Q: What does r2SCAN+rVV10 give for the etch step (*O)3Si(CH3) + HF(g) + NH3(g) → (*O)2SiF(CH3) + *OH + NH3(g) (HF breaking the Si-O back bond, with NH3 as the proton's relay) on amorphous SiO2 with 4.1 Si-CH3 per nm² (at the Si that starts bonded to O at 1.62, O at 1.64, O at 1.67 and C at 1.85 Å, whose 1.62 Å bond breaks, 1.45 nm² cell) (remark: may include the release of crowding strain; one patch of a glass that a learned potential made; one site of one small amorphous model)?
A: The highest occupied orbital energy ε_HOMO of the slab relative to E_vac (post-step, any volatile product removed) is -6.86 eV, the bottom of the slab's unoccupied states relative to vacuum at the end of the step, with any evolved gas removed is -1.12 eV and the dipole moment change Δμz per cell (z pointing out of the surface, after minus before the step, any volatile product removed) is 0.04 e Å.

Task: estimate the DFT (r2SCAN) result for an O atom (bonded to 2 In and 2 Zn; to 3 In and 1 Zn without the defect; 1.69 Å from the defect) at an O vacancy (charge +2; the missing O was bonded to 2 In and 2 Zn; nearest metals Zn at 1.6 Å, Zn at 1.9 Å, In at 2.5 Å, In at 2.6 Å and Ga at 3.0 Å) in amorphous InGaZnO₄ cooled from the melt at 270 K/ps (remark: such values missed their lab check; a learned potential made the glass; includes a lasting rearrangement of the glass).
Answer: ¹⁷O QCC (C_Q) -2.91 MHz and asymmetry parameter of the nuclear quadrupole interaction 0.66

Q: What does rev-vdW-DF2 give for the band of the O-H stretch of hydrogen-bonded OH bonded to two Hf (the higher in wavenumber of 2 such; one mode per cell) at the reacting site after the step O-H* + SiMe3(NMe2) → O-SiMe3* + HNMe2 on hydroxylated m-HfO₂(001) with 7.6 bridging OH/nm² (1.1 nm² cell) (remark: such values missed their lab check in r2SCAN+rVV10; the product may have lower forms)?
A: The harmonic frequency ω is 3144 cm^-1.

Q: What does transition-state theory on r2SCAN+rVV10 give for (1-ethyl-1,4-cyclohexadiene)(ethylbenzene)ruthenium adsorbed on a full inhibitor layer of pyridine (bound by pyridine → pyridine*; 2.5 per nm²), less one molecule per cell, on bare (0001) face of ruthenium (1.57 nm² cell) (remark: not checked against measurements; with estimated vibrations)?
A: The Arrhenius activation energy Ea,des for desorption of the intact molecule, T = 250 °C is 1.69 eV, the lg(A/s⁻¹) for desorption of the undissociated molecule, T = 250 °C is 18.6, the lg(k_des/s⁻¹), molecular desorption, T = 150 °C is -1.6, the lg(k_des/s⁻¹), molecular desorption, T = 250 °C is 2.3 and the lg(k_des/s⁻¹), molecular desorption, T = 350 °C is 4.9.